First-principles data

Q: What does r2SCAN+rVV10 give for Y3GaS (Cmcm)?
A: The plasma frequency is 2.47 eV, the Fermi velocity v_F (rms) is 3.20 ×10⁵ m/s, the figure of merit ρ_0λ is 28.9 ×10⁻¹⁶ Ω m², the ħω_p,min is 1.64 eV, the max. plasma freq. is 3.56 eV and the figure of merit ρλ along the optimal transport axis is 16.0 ×10⁻¹⁶ Ω m².